Relaxed structures from a DFT study of interstitial O near the interface of Al2O3 on As-terminated In0.5Ga0.5As(001)

They can include metastable forms and reference structures, such as a clean host or a free molecule. Learned potentials proposed many of the starting structures, and made any amorphous part.

A periodic cell (Al58As56Ga24H4In24O82, charge -2), relaxed in r2SCAN:
248
Lattice="11.849 0 0 0 11.7451 0 -0.5169 -0.4714 31.2563" pbc="T T T"
As 0.9 0.728 0.239
As 7.957 2.145 0.159
As 4.154 4.741 0.228
As 8.107 7.754 0.279
As 10.629 4.826 0.407
H 5.25 5.771 0.448
As 0.655 6.491 0.5
As 9.599 9.716 0.638
As 3.431 9.338 0.662
In 11.785 2.751 1.568
In 5.738 2.929 1.623
In 5.771 8.724 1.56
Ga 2.627 11.465 1.616
Ga 8.514 0.032 1.699
Ga 2.609 5.713 1.902
Ga 8.992 5.929 1.867
In 11.687 8.599 1.878
As 4.115 1.299 2.988
As 10.062 1.381 3.106
As 7.373 4.396 3.106
As 4.172 7.181 3.191
As 7.253 10.182 3.189
As 1.415 4.1 3.295
As 1.377 10.119 3.314
As 10.131 7.277 3.513
Ga 8.673 2.814 4.577
In 5.647 11.649 4.628
Ga 2.847 2.696 4.657
In 5.703 5.692 4.685
Ga 2.796 8.621 4.681
In 11.561 11.6 4.664
In 11.71 5.623 4.772
Ga 8.637 8.735 4.755
As 1.422 1.26 6.109
As 7.317 1.331 6.076
As 4.13 10.125 6.136
As 4.17 4.16 6.151
As 10.021 4.197 6.153
As 1.453 7.15 6.165
As 7.282 7.197 6.151
As 10.029 10.146 6.197
In 5.758 2.73 7.649
In 11.676 2.736 7.59
Ga 2.794 5.649 7.588
Ga 8.667 5.712 7.596
In 11.657 8.616 7.612
In 5.713 8.662 7.643
Ga 2.755 11.546 7.616
Ga 8.661 11.616 7.597
As 10.065 1.277 9.049
As 4.137 7.11 9.048
As 4.143 1.25 9.091
As 1.419 4.213 9.055
As 7.33 4.242 9.089
As 10.043 7.15 9.074
As 1.408 10.076 9.085
As 7.336 10.133 9.078
Ga 2.782 2.743 10.531
Ga 8.723 2.753 10.508
In 11.63 5.642 10.532
Ga 2.765 8.543 10.516
In 11.649 11.552 10.544
In 5.7 5.676 10.582
Ga 8.689 8.646 10.553
In 5.757 11.559 10.604
As 4.192 9.955 11.942
As 1.389 1.311 11.976
As 7.381 1.338 12.011
As 10.091 4.13 12.014
As 1.372 7.098 11.983
As 7.319 7.151 11.999
As 10.079 10.093 12.028
As 4.138 4.162 12.053
Ga 2.803 11.481 13.252
Ga 8.679 5.615 13.392
Ga 8.763 -0.104 13.49
Ga 2.682 5.597 13.475
In -0.188 8.575 13.497
In -0.174 2.712 13.599
In 5.821 2.771 13.577
In 5.757 8.569 13.587
As 4.166 1.111 14.716
As 9.968 7.066 14.846
As 1.444 10.161 14.776
As 4.022 7.048 14.906
As 7.416 10.179 14.888
As 7.364 4.343 15.049
As 10.129 1.253 15.14
As 1.391 4.171 15.107
Ga 2.809 2.393 16.326
Ga 8.753 8.667 16.335
Ga 2.872 8.788 16.262
In 5.627 11.447 16.379
Ga 8.729 2.849 16.515
In 11.523 5.713 16.46
In 5.522 5.649 16.563
In -0.064 11.417 16.589
As 4.632 3.394 17.541
As 0.765 7.899 17.465
As 6.609 7.85 17.604
As 2.164 0.454 17.725
H 8.431 0.223 17.801
As 7.308 1.258 17.782
As 10.642 9.382 17.888
As 4.684 9.495 17.865
As 10.037 4.436 18.226
H 1.086 7.601 18.912
Al 3.115 4.039 19.211
O 0.058 2.007 19.742
O 1.527 4.709 19.783
Al -0.012 3.789 19.87
O 3.955 5.476 19.861
O 9.756 11.365 19.891
Al 1.647 1.148 19.988
Al 8.634 5.563 19.966
O 6.875 5.806 20.011
Al 6.942 7.716 20.064
Al 7.423 1.668 20.225
O 9.077 2.288 20.349
O 2.909 2.519 20.324
O 7.002 9.525 20.264
O 4.666 0.328 20.393
Al 10.46 1.102 20.356
O 8.846 7.318 20.408
Al 8.456 10.535 20.642
Al 5.736 10.774 20.736
O 6.099 2.747 20.795
Al 4.482 1.925 20.908
O 7.251 0.075 21.035
Al 5.376 5.651 21.064
Al 2.649 5.762 21.111
O 5.454 7.467 21.236
O 1.163 0.075 21.285
O 2.558 7.522 21.431
O 8.966 4.721 21.523
O 11.325 3.805 21.595
Al 10.068 7.935 21.645
O -0.225 9.076 21.695
O 11.486 6.716 21.814
Al 9.493 2.993 22.008
O 9.163 9.58 21.96
O 10.574 1.325 22.102
Al 4.113 8.309 22.073
O 4.755 10.021 22.078
O 4.021 5.051 22.171
Al 1.006 7.919 22.344
Al 0.659 10.515 22.279
O 1.69 5.137 22.511
O 6.506 5.065 22.528
O 4.423 2.577 22.615
Al 6.246 3.278 22.56
Al -0.047 5.194 22.603
O 7.874 2.425 22.694
Al 8.175 5.615 22.786
Al 2.945 3.819 22.93
O 1.937 9.511 22.993
Al -0.156 2.197 23.126
O 9.11 7.092 23.056
O 1.521 2.74 23.259
Al 9.651 10.291 23.457
Al 4.771 10.995 23.625
O 10.249 3.133 23.724
O 11.313 10.764 23.727
O 5.945 0.717 23.832
O 4.009 7.79 23.797
O 8.498 -0.239 24.033
Al 7.6 1.279 23.988
O 1.126 7.49 24.106
O 3.563 0.562 24.166
Al 4.661 2 24.428
O 6.145 3.237 24.407
O 8.408 4.889 24.404
O 11.406 5.327 24.382
O 6.057 9.931 24.43
Al 2.498 8.694 24.548
O 0.207 1.439 24.718
O 3.299 3.451 24.722
O 6.947 6.875 24.691
O 8.947 9.188 24.716
Al 8.663 7.428 24.757
Al 5.227 7.223 24.928
O 3.714 10.038 24.899
Al 10.011 4.355 24.954
Al 6.658 4.922 24.999
Al 7.629 10.296 25.038
Al 1.64 2.484 25.131
Al -0.099 -0.147 25.229
Al 0.759 6.258 25.326
O 4.979 5.534 25.37
Al 2.986 -0.217 25.69
O 7.968 1.663 25.739
Al 3.543 4.709 25.932
O 1.306 10.807 25.892
O 2.39 5.979 25.988
O 9.558 6.86 26.105
Al 5.213 9.881 26.053
O 2.462 1.374 26.304
O 4.942 2.02 26.273
O 0.983 3.662 26.256
O 2.18 8.511 26.324
O 10.439 0.206 26.411
O 5.153 8.157 26.432
Al 6.588 2.511 26.533
O 9.873 3.512 26.495
Al 9.537 1.751 26.594
O 6.86 4.267 26.666
O 7.019 10.228 26.662
O 4.348 11.154 26.947
O 0.274 6.793 26.983
Al 10.546 7.608 27.319
O 11.104 9.314 27.253
Al 1.1 9.625 27.317
Al 3.533 2.072 27.534
O 3.47 3.894 27.532
Al 2.117 7.071 27.495
Al 10.647 10.93 27.902
Al 1.106 3.665 27.983
Al 5.166 7.679 28.142
O 6.911 2.099 28.245
Al 9.685 3.765 28.317
Al 6.755 4.932 28.279
O 3.793 6.585 28.318
Al 7.688 10.047 28.288
O 9.392 1.979 28.382
O 8.442 8.506 28.417
O 0.477 11.175 28.372
O 6.577 6.664 28.466
O 9.045 11.188 28.596
O 1.848 2.155 28.666
O 11.349 4.139 28.702
O 1.671 5.314 28.745
O 1.758 8.539 28.67
Al 4.748 11.28 28.695
O 8.45 4.969 28.777
O 4.474 1.393 28.92
O 10.343 6.808 28.918
O 4.698 9.224 28.888
Al 3.588 4.939 29.024
O 6.56 11.234 29.033
Al 7.984 0.884 29.086
Al 8.437 6.887 29.123
O 5.448 4.17 29.192
Al -0.07 5.768 29.329
O 2.984 11.113 29.283
Al 1.544 0.503 29.368
Al 5.744 2.428 29.567
Al 3.029 9.346 29.624
H 9.505 9.435 30.461

A periodic cell (Al58As56Ga24H4In24O82, charge -2), relaxed in r2SCAN:
248
Lattice="11.849 0 0 0 11.7451 0 -0.5169 -0.4714 31.2563" pbc="T T T"
As 0.868 0.724 0.233
As 7.971 2.141 0.195
As 4.124 4.751 0.226
As 8.101 7.776 0.279
As 10.615 4.845 0.418
H 5.223 5.782 0.43
As 0.641 6.508 0.52
As 9.593 9.738 0.639
As 3.403 9.336 0.657
In 5.754 8.746 1.55
In 11.776 2.759 1.562
In 5.723 2.944 1.639
Ga 2.606 11.469 1.606
Ga 8.509 0.046 1.715
Ga 2.6 5.731 1.915
Ga 8.98 5.952 1.871
In 11.673 8.623 1.888
As 4.096 1.308 2.981
As 10.061 1.396 3.112
As 7.364 4.416 3.106
As 4.168 7.2 3.189
As 7.24 10.196 3.186
As 1.403 4.111 3.292
As 1.37 10.136 3.319
As 10.12 7.295 3.518
Ga 8.667 2.832 4.576
In 5.637 11.669 4.623
Ga 2.839 2.712 4.657
In 5.695 5.713 4.688
Ga 2.791 8.639 4.68
In 11.558 11.621 4.672
In 11.704 5.639 4.77
Ga 8.626 8.755 4.756
As 1.417 1.281 6.11
As 7.308 1.351 6.068
As 4.161 4.18 6.147
As 10.014 4.216 6.149
As 7.273 7.219 6.149
As 4.123 10.144 6.13
As 1.445 7.17 6.159
As 10.02 10.167 6.194
Ga 8.654 -0.106 7.593
In 5.753 2.753 7.644
In 11.669 2.756 7.588
Ga 2.787 5.673 7.585
Ga 8.661 5.735 7.591
In 11.651 8.637 7.608
In 5.705 8.685 7.641
Ga 2.752 11.566 7.613
As 10.058 1.299 9.044
As 1.411 4.237 9.047
As 4.13 7.135 9.044
As 4.14 1.27 9.081
As 7.327 4.266 9.079
As 10.034 7.174 9.065
As 1.403 10.099 9.077
As 7.329 10.157 9.07
Ga 2.779 2.766 10.516
Ga 8.72 2.781 10.503
In 11.618 5.664 10.524
Ga 2.759 8.571 10.513
Ga 8.683 8.673 10.546
In 11.644 11.573 10.539
In 5.754 -0.161 10.599
In 5.699 5.702 10.573
As 4.186 9.988 11.937
As 1.383 1.344 11.959
As 7.377 1.366 12.001
As 4.141 4.179 12.032
As 10.081 4.156 12.012
As 1.361 7.12 11.966
As 7.316 7.177 11.99
As 10.069 10.12 12.019
Ga 2.799 11.525 13.242
Ga 2.675 5.608 13.442
Ga 8.67 5.644 13.394
Ga 8.762 -0.065 13.486
In -0.206 8.589 13.482
In -0.174 2.74 13.593
In 5.823 2.799 13.571
In 5.753 8.594 13.575
As 4.157 1.16 14.716
As 1.423 10.193 14.731
As 4.006 7.06 14.863
As 9.976 7.072 14.85
As 7.417 10.207 14.868
As 10.12 1.3 15.136
As 1.4 4.196 15.089
As 7.365 4.36 15.054
Ga 2.849 8.814 16.194
Ga 2.798 2.429 16.34
Ga 8.749 8.686 16.313
In 5.619 11.473 16.351
In 5.506 5.664 16.521
In 11.541 5.712 16.473
Ga 8.767 2.917 16.562
In -0.079 11.443 16.553
As 0.769 7.927 17.426
As 6.539 7.891 17.518
As 4.592 3.452 17.59
As 2.151 0.461 17.695
H 8.428 0.246 17.766
As 7.312 1.286 17.752
As 4.625 9.525 17.794
As 10.649 9.41 17.856
As 10.079 4.478 18.259
H 1.109 7.656 18.875
Al 3.14 3.983 19.354
O 0.079 2.012 19.784
Al 0.013 3.794 19.892
O 1.583 4.687 19.863
Al 6.993 7.838 19.921
O 9.766 11.407 19.855
Al 1.615 1.07 19.971
O 7.123 5.901 19.987
Al 8.982 5.823 20.146
O 6.969 9.649 20.147
Al 7.447 1.693 20.178
O 4.062 5.278 20.204
O 8.751 7.693 20.207
O 4.651 0.313 20.338
Al 10.476 1.118 20.391
O 9.087 2.3 20.366
O 2.886 2.436 20.377
Al 8.452 10.586 20.583
Al 5.77 10.839 20.743
O 6.106 2.73 20.777
Al 4.504 1.902 20.86
Al 5.624 5.734 20.891
O 7.269 0.132 21.052
O 10.537 6.365 21.063
O 1.045 -0.063 21.193
Al 2.558 5.853 21.193
O 5.595 7.51 21.183
O 2.81 7.665 21.341
Al 9.95 8.017 21.503
O 11.306 3.791 21.631
O 8.832 4.661 21.639
O -0.197 8.784 21.793
O 9.194 9.678 21.923
Al 9.427 2.979 22.043
O 1.008 6.171 22.013
O 10.563 1.355 22.137
Al 4.282 8.344 22.063
O 4.847 10.071 22.102
Al 11.349 5.432 22.319
Al 0.601 10.395 22.252
O 6.311 5.053 22.438
Al 1.283 7.888 22.377
Al 6.236 3.251 22.547
O 4.453 2.562 22.591
O 3.334 5.163 22.6
O 7.834 2.403 22.731
Al 7.993 5.632 22.803
Al 3.029 3.59 23.029
O 8.963 7.126 22.982
O 1.97 9.553 22.988
Al -0.193 2.333 23.109
O 1.426 3.016 23.305
Al 9.624 10.3 23.463
O 11.297 10.71 23.696
Al 4.796 11.009 23.657
O 10.187 3.119 23.798
O 4.058 7.848 23.792
O 5.959 0.72 23.905
Al 7.612 1.286 24.041
O 8.511 -0.224 24.088
O 3.572 0.59 24.193
O 11.269 5.467 24.206
O 1.176 7.592 24.165
O 6.097 3.268 24.403
O 8.311 4.883 24.399
Al 4.712 1.976 24.527
O 6.072 9.94 24.458
O 0.317 1.385 24.58
O 6.893 6.84 24.645
Al 2.524 8.753 24.582
Al 8.607 7.43 24.712
O 8.92 9.181 24.7
O 3.326 3.316 24.81
Al 9.953 4.432 24.933
Al 5.192 7.208 24.948
O 3.738 10.07 24.916
Al 6.613 4.895 25.087
Al 7.633 10.307 25.072
Al -0.078 -0.158 25.162
Al 1.62 2.467 25.17
Al 0.711 6.279 25.218
O 4.946 5.527 25.437
Al 2.987 -0.213 25.716
O 7.961 1.685 25.784
Al 3.498 4.686 25.928
O 2.317 5.926 25.945
O 1.309 10.775 25.857
O 9.496 6.846 26.066
Al 5.226 9.885 26.079
O 0.905 3.62 26.266
O 10.486 0.269 26.367
O 2.441 1.35 26.358
O 4.968 1.994 26.353
O 5.178 8.157 26.442
O 2.256 8.518 26.367
O 9.847 3.586 26.492
Al 9.563 1.807 26.577
Al 6.602 2.482 26.645
O 6.842 4.241 26.729
O 7.022 10.243 26.689
O 0.234 6.826 26.87
O 4.352 11.152 26.974
O 11.078 9.325 27.203
Al 10.515 7.607 27.265
Al 1.087 9.604 27.303
O 3.415 3.884 27.543
Al 2.063 7.036 27.464
Al 3.513 2.06 27.586
Al 10.648 10.951 27.848
Al 1.079 3.667 27.992
Al 5.135 7.672 28.148
O 6.912 2.094 28.336
Al 9.671 3.794 28.318
Al 6.729 4.935 28.334
O 3.766 6.569 28.288
Al 7.692 10.051 28.31
O 0.472 11.168 28.346
O 9.396 2.004 28.364
O 8.438 8.506 28.409
O 6.55 6.666 28.492
O 9.054 11.203 28.568
O 1.826 2.161 28.695
O 11.333 4.138 28.73
O 1.624 5.353 28.712
O 1.69 8.507 28.675
Al 4.737 11.257 28.728
O 8.43 4.982 28.806
O 10.341 6.805 28.876
O 4.659 9.211 28.899
O 4.459 1.377 28.969
Al 3.56 4.942 29.023
Al 8.013 0.888 29.12
Al 8.433 6.897 29.13
O 6.557 11.215 29.07
O 5.414 4.154 29.21
O 2.954 11.097 29.281
Al 1.518 0.493 29.367
Al -0.1 5.769 29.366
Al 5.718 2.415 29.635
Al 2.975 9.325 29.611
H 9.506 9.46 30.465

A periodic cell (Al58As56Ga24H4In24O82, charge -2), relaxed in r2SCAN:
248
Lattice="11.849 0 0 0 11.7451 0 -0.5169 -0.4714 31.2563" pbc="T T T"
As 0.931 0.724 0.206
As 7.972 2.073 0.203
As 4.167 4.725 0.217
As 8.113 7.722 0.257
As 10.637 4.808 0.422
H 5.27 5.745 0.447
As 0.664 6.474 0.52
As 3.464 9.332 0.622
As 9.599 9.683 0.635
In 11.802 2.727 1.568
In 5.784 8.704 1.557
Ga 2.643 11.447 1.593
Ga 8.523 -0.005 1.725
In 5.73 2.923 1.653
Ga 2.628 5.693 1.907
Ga 8.993 5.92 1.869
In 11.685 8.588 1.889
As 4.109 1.286 2.996
As 10.077 1.362 3.11
As 7.379 4.389 3.114
As 4.178 7.176 3.191
As 7.25 10.163 3.2
As 1.418 4.091 3.299
As 1.388 10.115 3.302
As 10.127 7.267 3.52
Ga 8.681 2.805 4.58
In 5.645 11.643 4.637
Ga 2.845 2.693 4.672
In 5.704 5.69 4.695
Ga 2.797 8.62 4.682
In 11.576 11.592 4.674
In 11.712 5.617 4.779
Ga 8.637 8.731 4.77
As 1.414 1.268 6.124
As 7.31 1.337 6.079
As 4.118 10.13 6.144
As 4.159 4.171 6.163
As 10.014 4.2 6.159
As 1.443 7.16 6.168
As 7.273 7.204 6.162
As 10.025 10.154 6.205
In 11.664 2.745 7.608
Ga 2.78 5.668 7.605
Ga 8.658 5.721 7.606
In 11.648 8.625 7.626
Ga 2.745 11.557 7.63
Ga 8.652 11.628 7.608
In 5.75 2.74 7.658
In 5.7 8.672 7.657
As 4.125 1.27 9.1
As 10.043 1.299 9.067
As 1.396 4.237 9.07
As 7.31 4.264 9.097
As 4.114 7.138 9.067
As 10.024 7.167 9.085
As 1.388 10.099 9.098
As 7.315 10.154 9.089
Ga 2.761 2.769 10.544
Ga 8.699 2.784 10.526
Ga 2.742 8.579 10.542
In 5.679 5.7 10.597
In 11.607 5.668 10.557
Ga 8.665 8.667 10.566
In 5.733 11.582 10.619
In 11.628 11.575 10.563
As 1.358 1.35 11.99
As 7.343 1.375 12.02
As 10.048 4.173 12.039
As 1.346 7.134 12.003
As 7.28 7.189 12.016
As 4.154 10.006 11.975
As 10.049 10.117 12.038
As 4.108 4.197 12.066
Ga 2.764 11.538 13.297
Ga 8.631 5.662 13.427
Ga 8.727 -0.07 13.487
Ga 2.655 5.634 13.499
In -0.222 8.607 13.521
In -0.201 2.759 13.613
In 5.786 2.81 13.595
In 5.713 8.606 13.61
As 4.105 1.2 14.765
As 1.396 10.206 14.803
As 3.984 7.086 14.942
As 9.93 7.109 14.876
As 7.364 10.234 14.893
As 10.084 1.289 15.119
As 1.337 4.241 15.125
As 7.321 4.37 15.083
Ga 8.708 8.729 16.338
Ga 2.801 8.822 16.296
In 5.565 -0.244 16.384
Ga 2.736 2.495 16.375
Ga 8.734 2.884 16.531
In 11.452 5.746 16.529
In 5.524 5.72 16.603
In -0.138 11.475 16.595
As 0.681 7.953 17.52
As 6.586 7.938 17.641
As 2.061 0.553 17.74
As 4.493 3.536 17.671
H 8.357 0.254 17.771
As 7.263 1.312 17.756
As 10.566 9.461 17.904
As 4.63 9.556 17.869
As 9.96 4.405 18.206
H 0.986 7.686 18.974
Al 2.971 4.02 19.402
O 6.948 5.892 19.822
O 9.681 -0.179 19.86
O -0.002 2.128 19.901
O 1.405 4.743 19.875
Al 1.52 1.157 20.017
Al -0.172 3.905 19.971
Al 8.744 5.68 20.034
Al 7.404 1.769 20.174
O 10.006 6.882 20.232
Al 6.82 7.869 20.152
O 6.96 9.68 20.166
O 4.577 0.375 20.318
O 9.022 2.441 20.403
O 2.778 2.493 20.434
O 3.838 5.21 20.397
Al 10.393 1.243 20.46
Al 8.387 10.706 20.573
O 6.05 2.807 20.725
Al 5.681 10.868 20.674
Al 4.444 1.976 20.806
Al 5.46 5.723 20.789
O 7.171 0.2 21.015
O 5.27 7.495 21.004
O 1.029 -0.024 21.207
Al 2.182 5.846 21.227
O 2.57 7.618 21.382
O 7.922 7.487 21.52
Al 9.797 8.041 21.519
O 11.087 4.018 21.681
O 8.728 4.867 21.693
O 0.496 6.353 21.829
O 9.169 9.754 21.84
O -0.313 8.912 21.874
Al 4.073 8.353 21.986
O 4.757 10.059 22.024
Al 9.343 3.162 22.076
O 10.479 1.445 22.207
Al 0.617 10.445 22.269
O 6.174 5.137 22.361
Al 1.084 7.917 22.426
O 4.395 2.638 22.539
Al 6.194 3.336 22.48
Al 11.021 5.582 22.602
O 7.777 2.457 22.684
O 2.675 5.128 22.724
Al 7.776 6.078 22.661
Al 2.873 3.504 22.992
O 1.937 9.522 23.016
O 9.765 6.924 23.082
Al -0.362 2.329 23.315
O 1.361 2.72 23.358
Al 9.71 10.35 23.369
Al 4.796 10.985 23.59
O 4.092 7.814 23.715
O 11.344 10.866 23.693
O 5.94 0.709 23.806
O 10.031 3.234 23.836
O 8.514 -0.244 23.999
Al 7.597 1.268 23.956
O 3.564 0.56 24.134
O 7.122 7.188 24.141
O 1.213 7.479 24.175
O 6.082 3.226 24.322
Al 4.698 1.955 24.447
O 8.274 5.089 24.427
O 11.376 5.31 24.396
O 6.105 9.936 24.382
Al 2.576 8.667 24.55
Al 8.889 7.392 24.63
O 9.071 9.165 24.588
Al 5.431 7.287 24.724
O 3.335 3.332 24.767
O 0.027 1.551 24.917
O 3.767 10.033 24.866
Al 9.884 4.513 25.049
Al 7.704 10.224 24.967
Al 6.682 4.687 25.077
Al -0.104 -0.131 25.242
Al 1.586 2.483 25.228
O 5.169 5.595 25.287
Al 0.86 6.128 25.267
Al 3.014 -0.241 25.665
O 7.983 1.644 25.729
Al 3.683 4.719 25.844
O 2.51 5.961 25.95
O 1.319 10.801 25.856
Al 5.284 9.865 26.009
O 9.6 6.78 26.077
O 2.472 1.342 26.312
O 5.004 1.929 26.276
O 1.011 3.729 26.296
O 5.324 8.113 26.316
O 2.299 8.536 26.339
O 10.4 0.115 26.415
O 9.838 3.542 26.53
Al 9.593 1.74 26.552
O 7.114 10.207 26.605
Al 6.632 2.337 26.672
O 6.844 4.106 26.728
O 0.367 6.739 26.915
O 4.403 11.127 26.906
O 11.151 9.251 27.239
Al 10.648 7.526 27.27
Al 1.144 9.604 27.298
Al 2.179 7.059 27.438
Al 3.572 2.067 27.52
O 3.599 3.893 27.466
Al 10.668 10.862 27.9
Al 1.121 3.654 28.02
Al 5.226 7.63 28.037
Al 6.779 4.852 28.321
O 3.841 6.557 28.266
Al 7.722 10.003 28.257
O 0.506 11.145 28.342
O 9.439 1.921 28.36
O 6.959 2.017 28.355
Al 9.714 3.713 28.353
O 6.609 6.588 28.408
O 8.441 8.453 28.395
O 9.09 11.112 28.648
O 1.902 2.149 28.651
O -0.472 4.099 28.744
O 1.773 8.487 28.653
Al 4.782 11.236 28.655
O 8.476 4.919 28.792
O 1.72 5.258 28.763
O 4.728 9.167 28.793
O 4.501 1.353 28.905
O 10.393 6.755 28.871
Al 3.626 4.914 28.985
O 6.588 11.172 29.007
Al 8.056 0.809 29.144
Al 8.47 6.841 29.092
O 5.483 4.103 29.241
O 3.013 11.061 29.225
Al 1.586 0.472 29.336
Al -0.028 5.732 29.365
Al 5.75 2.358 29.644
Al 3.073 9.289 29.571
H 9.511 9.414 30.463

A periodic cell (Al58As56Ga24H4In24O82, charge -2), relaxed in r2SCAN:
248
Lattice="11.849 0 0 0 11.7451 0 -0.5169 -0.4714 31.2563" pbc="T T T"
As 0.919 0.717 0.195
As 4.107 4.71 0.208
As 7.974 2.033 0.287
As 8.1 7.72 0.256
As 10.604 4.772 0.405
H 5.212 5.725 0.454
As 0.619 6.453 0.487
As 3.44 9.309 0.611
As 9.579 9.679 0.647
In 5.76 8.687 1.55
In 11.778 2.705 1.569
Ga 2.616 11.421 1.585
In 5.686 2.909 1.675
Ga 8.501 11.712 1.764
Ga 2.579 5.683 1.9
Ga 8.97 5.903 1.851
In 11.662 8.564 1.877
As 4.071 1.263 2.996
As 10.065 1.339 3.123
As 7.351 4.38 3.105
As 4.147 7.156 3.178
As 7.217 10.136 3.21
As 1.384 4.078 3.295
As 1.362 10.092 3.293
As 10.101 7.245 3.508
Ga 8.656 2.79 4.572
In 5.615 11.628 4.638
Ga 2.813 2.679 4.668
In 5.673 5.675 4.688
Ga 2.772 8.601 4.672
In 11.56 11.568 4.678
In 11.68 5.601 4.777
Ga 8.612 8.706 4.765
As 1.389 1.252 6.12
As 7.284 1.323 6.068
As 4.088 10.11 6.135
As 4.131 4.154 6.153
As 9.982 4.184 6.151
As 1.416 7.144 6.158
As 7.244 7.184 6.153
As 9.999 10.131 6.197
In 5.722 2.723 7.648
In 11.632 2.727 7.596
Ga 2.751 5.651 7.593
Ga 8.627 5.702 7.597
In 11.622 8.606 7.619
In 5.672 8.654 7.645
Ga 2.719 11.54 7.622
Ga 8.625 11.61 7.595
As 4.098 1.252 9.086
As 10.014 1.28 9.053
As 1.363 4.221 9.053
As 7.281 4.246 9.085
As 4.084 7.122 9.052
As 9.994 7.149 9.07
As 1.361 10.083 9.085
As 7.285 10.139 9.07
Ga 2.727 2.749 10.522
Ga 8.669 2.764 10.512
In 11.575 5.649 10.543
Ga 2.716 8.564 10.528
Ga 8.638 8.655 10.545
In 11.6 11.559 10.55
In 5.648 5.683 10.58
In 5.702 11.561 10.605
As 1.335 1.328 11.974
As 7.314 1.35 12.001
As 4.073 4.176 12.035
As 10.02 4.151 12.021
As 1.313 7.124 11.98
As 7.247 7.184 11.987
As 4.123 9.991 11.965
As 10.019 10.103 12.018
Ga 2.737 11.521 13.296
Ga 8.595 5.653 13.386
Ga 8.702 -0.087 13.474
Ga 2.621 5.615 13.462
In 11.605 8.603 13.502
In 11.619 2.729 13.594
In 5.739 2.778 13.56
In 5.691 8.597 13.596
As 4.08 1.174 14.768
As 9.91 7.09 14.831
As 1.361 10.2 14.807
As 3.946 7.074 14.901
As 7.341 10.223 14.89
As 7.271 4.353 15.01
As 10.046 1.273 15.103
As 1.317 4.221 15.083
Ga 8.682 8.683 16.303
Ga 2.775 8.799 16.276
Ga 2.695 2.485 16.358
In 5.546 11.486 16.403
Ga 8.706 2.923 16.48
In 5.468 5.663 16.527
In 11.405 5.685 16.477
In -0.173 11.479 16.608
As 0.657 7.892 17.481
As 4.456 3.523 17.646
As 6.534 7.875 17.558
H 8.355 0.278 17.729
As 7.258 1.333 17.729
As 2.006 0.582 17.758
As 10.55 9.41 17.878
As 4.609 9.507 17.86
As 9.903 4.378 18.129
H 0.975 7.617 18.933
Al 3.022 4.088 19.425
O 9.741 -0.077 19.774
O 0.002 2.311 19.942
Al 1.49 1.3 20.013
O 1.49 4.807 19.985
O 7.114 5.886 19.989
Al 7.053 7.851 19.959
Al 7.434 1.802 20.145
Al -0.223 4.18 20.106
Al 8.944 5.734 20.127
O 7.056 9.677 20.133
O 4.64 0.344 20.287
Al 10.427 1.345 20.433
O 2.837 2.533 20.42
O 3.973 5.289 20.352
O 8.812 7.587 20.427
O 9.027 2.515 20.453
O 10.707 5.79 20.527
Al 8.472 10.752 20.471
O 6.054 2.798 20.711
Al 5.771 10.864 20.661
Al 4.464 1.937 20.78
Al 5.582 5.752 20.844
O 7.241 0.212 20.965
O 5.593 7.532 21.122
O 1.079 0.082 21.208
Al 2.349 5.867 21.3
O 2.749 7.647 21.405
Al 10.06 8.288 21.475
O -0.11 8.932 21.691
O 9.276 9.884 21.815
O 11.186 3.824 21.944
O 8.841 4.893 21.898
Al 4.269 8.352 22.002
O 4.862 10.076 22.034
O 0.736 6.317 22.054
O 10.475 1.364 22.213
Al 9.361 3.09 22.174
Al 0.728 10.512 22.242
O 6.194 5.056 22.426
Al 11.007 5.617 22.38
Al 1.244 7.955 22.434
Al 6.156 3.262 22.479
O 4.432 2.559 22.552
O 7.753 2.466 22.693
O 3.014 5.152 22.737
O 9.801 7.142 22.917
Al 2.971 3.518 23.013
Al 7.765 5.757 22.96
O 2.017 9.575 23.018
Al -0.296 2.395 23.216
Al 9.719 10.652 23.308
O 1.438 2.817 23.357
Al 4.841 10.98 23.609
O 4.19 7.834 23.734
O 11.412 10.838 23.656
O 5.959 0.685 23.899
O 8.521 -0.047 24.031
O 9.988 3.047 23.969
O 7.235 7.204 23.967
Al 7.549 1.427 24.082
O 3.573 0.542 24.157
O 1.237 7.591 24.209
O 11.27 5.379 24.339
O 6.118 3.137 24.367
O 6.172 9.916 24.383
Al 4.701 1.913 24.52
O 8.222 4.971 24.544
Al 9.001 7.639 24.472
O 9.104 9.382 24.493
Al 2.638 8.701 24.582
Al 5.543 7.3 24.711
O 0.158 1.499 24.781
O 3.404 3.32 24.798
O 3.837 10.035 24.891
Al 9.916 4.434 25.034
Al 7.736 10.38 24.96
Al -0.045 -0.134 25.21
Al 1.623 2.465 25.205
Al 6.647 4.564 25.218
Al 0.797 6.192 25.198
O 5.224 5.602 25.298
Al 3.048 -0.251 25.699
Al 3.679 4.749 25.838
O 7.953 1.663 25.864
O 2.454 5.94 25.901
O 1.359 10.773 25.852
O 9.557 7.012 25.966
Al 5.354 9.872 26.022
O 2.493 1.331 26.335
O 5.008 1.9 26.348
O 0.988 3.673 26.286
O 5.447 8.114 26.313
O 10.467 0.193 26.405
O 2.373 8.532 26.373
Al 9.6 1.781 26.591
O 9.843 3.581 26.584
O 7.158 10.298 26.602
Al 6.608 2.276 26.841
O 6.789 4.046 26.853
O 0.331 6.782 26.86
O 4.441 11.111 26.93
Al 10.617 7.592 27.216
O 11.16 9.301 27.227
Al 1.163 9.597 27.299
Al 2.16 7.028 27.422
O 3.596 3.909 27.465
Al 3.558 2.078 27.559
Al 10.701 10.915 27.886
Al 1.117 3.669 28.003
Al 5.245 7.628 28.03
O 3.858 6.548 28.217
Al 7.742 10.041 28.256
O 0.539 11.164 28.335
O 9.446 1.943 28.404
Al 9.723 3.732 28.414
Al 6.768 4.841 28.421
O 6.607 6.577 28.441
O 8.408 8.476 28.4
O 6.959 2.026 28.513
O 9.119 11.14 28.646
O 1.911 2.175 28.668
O 1.711 5.326 28.694
O 1.749 8.464 28.658
Al 4.791 11.226 28.681
O -0.455 4.127 28.758
O 8.475 4.934 28.833
O 10.371 6.78 28.807
O 4.726 9.151 28.796
O 4.491 1.35 28.945
Al 3.625 4.928 28.98
O 6.599 11.17 29.037
Al 8.458 6.865 29.089
Al 8.089 0.814 29.226
O 3.019 11.049 29.232
Al 1.603 0.48 29.344
O 5.452 4.102 29.31
Al -0.033 5.787 29.316
Al 3.064 9.27 29.561
Al 5.701 2.354 29.755
H 9.473 9.435 30.474
